Computed values

HSE06 predicts that tetragonal Mo6NbTi (space group P4/mmm) has a density of states within about 0.2 eV of the Fermi level of 0.486 states/eV per atom. HSE06 predicts that Heusler-type Mn3Si (-3.6% uniaxial strain along [001], other dimensions held) has a net moment of 0.75 μB/atom. r2SCAN gives rhombohedral ordered In0.5Al0.5As0.25Sb0.75 (space group R3m) a lowest optical phonon at the zone centre (negative if imaginary) of 30.80 cm⁻¹. PET-OMat-S (machine-learned potential) predicts that Cd3Zn4Se7 (space group R3m) has an energy of formation of -0.65 eV/atom. PBEsol predicts that orthorhombic GaAl4P3Se3 (space group Pmm2) (remark: doubtful) has a mean electronic relative permittivity of 7.723 and a long-wavelength refractive index (mean over directions) of 2.779. HSE06 gives HgZn3S2Te2 (space group R3m) a calculated band gap of 0.24 eV. optB88-vdW predicts that monoclinic TeBr3 (space group Cm) (at 0.5 GPa) (remark: without LO-TO splitting) has a top optical phonon of 210 cm-1. optB86b-vdW predicts that B2 TiRu (space group Pm-3m) has a density of states within about 0.2 eV of the Fermi level of 0.262 states/eV per atom and a mean Fermi velocity of 7.158 10⁵ m/s. PBEsol gives cubic AlCoMnTa (space group F-43m) (at 4.5 GPa) a lowest optical phonon at the zone centre (negative if imaginary) of 212.6 cm⁻¹, a mean lattice thermal conductivity at 300 K of 25.03 W/(m K) and a mean lattice thermal conductivity at 300 K with a single isotope of each element of 25.03 W/(m K). GFN1-xTB (tight binding) predicts that tetragonal ordered AlP0.4As0.6 (space group I-4m2) (remark: without LO-TO splitting) has a top optical phonon of 410 cm-1. BEEF-vdW gives tetragonal CuTiSc (space group P4/nmm) a density of states within about 0.2 eV of the Fermi level of 1.251 states/eV per atom. AM05 predicts that KAgO2 (space group C2/c) (+1.5% biaxial strain in the (001) plane) has a volume of 20.6 Å³/atom. r2SCAN+rVV10 predicts that anhydrous copper nitroprusside (CuFeC5N6O) (+2.4% biaxial strain in the (001) plane) has a net moment of 0.07 μB/atom. PET-OMat-S+D3(BJ) (machine-learned potential) gives rhombohedral GaCdAsSe (space group R3m) (remark: without LO-TO splitting) a top optical phonon of 245 cm-1. HSE06 predicts that rhombohedral Zn3Ni3Ge (space group R-3m) has an elastic constant C44 of 41.00 GPa, a Poisson's ratio (Hill average) of 0.357, a longitudinal speed of sound in a polycrystal of 4.901 km/s, a transverse speed of sound in a polycrystal of 2.312 km/s and an elastic Debye temperature of 328.0 K. HSE06 predicts that cubic TaTlSr2O6 (space group Fm-3m) has a calculated smallest direct gap of 4.819 eV, a shear modulus (Hill average) of 50.12 GPa, a Young's modulus (Hill average) of 135.8 GPa, an elastic constant C11 of 261.6 GPa, an elastic constant C12 of 102.1 GPa and an elastic constant C44 of 36.39 GPa.